DFT results

Crystal	Space group	System	Functional	Density of states within about 0.4 eV of the Fermi energy [states/eV per atom]
B2V3	P4/mbm	F_B, 1 out of 12	LDA	0.427